Computed values

CF₃ on Si(100)-(2×1) bearing an OH–H pair on every dimer in the same-side (non-alternating) arrangement along the row, coverage 0.85 per nm², reacted: split into CF2 (on Si) and F (on Si), 1 C-F bond opened by RPBE-D3//r2SCAN+rVV10 (remark: not checked against measurements; other products may be lower) -> energy change on reactive adsorption of the gas-phase molecule (negative if exothermic) -1.87 eV